[scalar-relativistic ωB97M-V] Re–Pb pair (neutral atoms, isolated), zero of energy at infinitely separated atoms, lowest electronic state obtained (remark: not checked against measurements; lacks spin-orbit coupling, which matters here): interaction energy at a separation of 1.2 Å = 149.5 eV, interaction energy at a separation of 1.3 Å = 98.85 eV, interaction energy at a separation of 1.4 Å = 65.88 eV, interaction energy at a separation of 1.5 Å = 43.85 eV, interaction energy at a separation of 1.6 Å = 29.13 eV, interaction energy at a separation of 1.8 Å = 11.60 eV
[r2SCAN+rVV10] a shorted capacitor of tetragonal (P4mm) PbTiO3 (001) between Pt(001) electrodes, 17 cation planes thick, ending in PbO, fcc Pt strained to fit the film, abrupt single-domain model, with Ca in place of all the outermost cations at its top interface (remark: not checked against measurements; carriers spilled into the film in r2SCAN+rVV10, so barriers and fields reflect a pinned band edge, not the interface; such voltages were far off in lab checks, mostly with the wrong sign): Vbi at D = 0 (top electron barrier minus bottom) = -0.62 V
[DFT-r2SCAN] copper (space group #225), uniaxial tension along [100] superimposed on a constant hydrostatic pressure of 8 GPa, other stress components relaxed, stress and strain relative to the hydrostatic state: strain enthalpy at 1% tensile strain = 0.3 meV atom⁻¹, strain enthalpy at 2.5% tensile strain = 2.1 meV atom⁻¹, strain enthalpy at 5% tensile strain = 9.0 meV atom⁻¹, strain enthalpy at 7.5% tensile strain = 21.0 meV atom⁻¹
[ωB97M-V//ωB97X-D3(BJ)] gaseous InCl3(PH3), name: trichloro(phosphine)indium: In(5s) character of the attached electron's orbital after anion fragmentation = 40 %, Cl(3p) character of the attached electron's orbital after anion fragmentation = 32 %, In(5p) character of the attached electron's orbital after anion fragmentation = 20 %, contribution from outside the free atoms' occupied shells to the added electron's orbital in the fragmented anion = 6 %, RMS radius of the excess-electron orbital in the fragmented anion = 2.1 Å
[r2SCAN+rVV10] monoclinic P21/c ZrO2 with 6.25% cation-site Al doping and 1.56% of O sites vacant for charge compensation, unstressed, disorder represented by a single Zr30Al2O63 quasirandom cell: monoclinic angle = 99.3 deg, volume/cation = 34.83 Å^3
[ωB97M-V/SMD//B3LYP-D4] water attack on cluster-modeled GeO2 (Ge(OH)F2-OGe(OH)3) with Ge-O bond rupture in aqueous solution, neat H₂O, associative path, 3 added explicit H₂O (remark: this method missed its lab check): complexation free energy at 25 °C (reactant complex minus separated reactants) = 6.4 kJ mol⁻¹, Gibbs free energy of the first transition state (Ge-O bond formation) relative to the separated reactants at 25 °C = 11.4 kJ mol⁻¹, ΔG of the first intermediate (adduct) vs. separated reactants at 25 °C = -7.4 kJ mol⁻¹, ΔG of TS2 vs. separated reactants (Ge–O formation, 25 °C) = -1.5 kJ mol⁻¹, G_rel of intermediate 2 (adduct, 25 °C, reference: reactants at infinite separation) = -13.5 kJ mol⁻¹, relative Gibbs energy of intermediate 3 (adduct, 25 °C, separated reactants = 0) = 7.5 kJ mol⁻¹
[DFT-r2SCAN] amorphous In-Ga-Zn-O (In:Ga:Zn = 2:1:3), O atom (bonded to 1 In, 1 Ga and 1 Zn; 3.29 Å from the defect) at an O vacancy (charge 0; the missing O was bonded to 2 In, 1 Ga and 1 Zn; nearest metals Ga at 1.7 Å, In at 2.1 Å, In at 2.4 Å, Zn at 2.7 Å and Zn at 2.9 Å) (remark: not checked against measurements; a learned potential made the glass; it may ionize in a larger cell; with the core hole its sign may differ): initial-state contribution to the O 1s binding energy shift from the average over O atoms in the defect-free film = -0.32 eV, initial-state O 1s core-level binding energy shift relative to the same atom in the defect-free structure = 0.00 eV
[LAK ΔSCF on r2SCAN geometries] InGaZnO4 in the amorphous state, O atom (neighbours Zn at 1.90 Å (which has 4 O), Zn at 1.97 Å (5 O), In at 2.11 Å (6 O), Zn at 2.26 Å (5 O)), melt-quench model no. 3, without defects (remark: not checked against measurements; a learned potential made the glass): XPS chemical shift ΔEb of the O 1s level relative to its mean in the defect-free film = -0.78 eV
[ωB97M-V/C-PCM//B3LYP-D4 with no outer waters] reaction [Hg(H2O)6]²⁺ + C2H8N2 ⇌ [Hg(C2H8N2)(H2O)3]²⁺ + 3 H2O in aqueous solution, ligand, in any protonation state: ethylenediamine (remark: the same calculation in ωB97M-V/SMD missed its lab check): log10 of the stability constant at 25 °C = 19.1
[rev-vdW-DF2//r2SCAN+rVV10] adsorbed HfF4 on a dried amorphous SiO2 surface having strained, exposed Si atoms and 1.4 free OH groups per nm², coverage 0.69 per nm², reacted: split into HfF2 (on O) and 2 × F (on Si), 2 Hf-F bonds opened (remark: the same calculation in r2SCAN+rVV10 missed its lab check; one small patch, and a learned potential made the glass; the surface is metastable, as it has a lower form; other products may be lower): reactive adsorption energy E_ads vs. gas-phase adsorbate (more negative = stronger binding) = -4.10 eV
[B2GP-PLYP-D3(BJ)//ωB97X-D3(BJ)] gas-phase dissociative electron attachment e⁻ + SnH2(tBu) → SnH(tBu)⁻ + H (remark: not checked against measurements): reaction threshold energy from thermochemistry at 0 K = 0.88 eV
[HSE06-D3(BJ)//r2SCAN+rVV10] pristine Cu2O(111) surface, ligand transfer O* + SOCl2 → O-SOCl* + Cl*, which hands Cl to a top Cu atom (originally bonded to 1 O), 1.24 nm² surface cell (remark: not checked against measurements; a higher saddle may lie on the way; a lower path may exist; the path was followed in a higher electronic state; the saddle covers only a later part of the step; the saddle covers only part of the step; the saddle may be that of another motion): transition-state energy relative to the final state, ETS − EFS = 1.00 eV
[scalar-relativistic LDA] P–As pair (neutral atoms, isolated), zero of energy at infinitely separated atoms, lowest electronic state obtained (remark: not checked against measurements): interaction energy at a separation of 0.5 Å = 985.3 eV, interaction energy at a separation of 0.6 Å = 552.3 eV, interaction energy at a separation of 0.7 Å = 314.8 eV, interaction energy at a separation of 0.8 Å = 190.0 eV, interaction energy at a separation of 0.9 Å = 120.5 eV, interaction energy at a separation of 1 Å = 78.20 eV
[DFT-r2SCAN] amorphous In-Ga-Zn-O (In:Ga:Zn = 4:2:3), Zn atom (bonded to 3 O at 1.80 to 1.97 Å), melt-quench model no. 1, without defects (remark: such values missed their lab check; a learned potential made the glass): electric quadrupole interaction constant C_Q(⁶⁷Zn) = 51.3 MHz, asymmetry ηQ of the quadrupole coupling tensor = 0.76
[ωB97M-V//r2SCAN+rVV10] otherwise H-covered 4H-SiC(11-20), reaction SiCl4(g) → SiCl3* + Cl* (dissociative adsorption; SiCl3 goes to the C atom and Cl to the Si atom) at two bonded surface atoms (bare Si and bare C), 1.07 nm² cell (remark: not checked against measurements): E_ads of the unreacted molecule (negative = bound) = -0.59 eV, product energy referenced to the separated reactants = -1.77 eV
[RPBE on r2SCAN+rVV10 geometries] single Na atom on a pristine 2D InSe sheet, one monolayer thick and freestanding (remark: not checked against measurements): cross-layer diffusion barrier starting at the landing site = 2.43 eV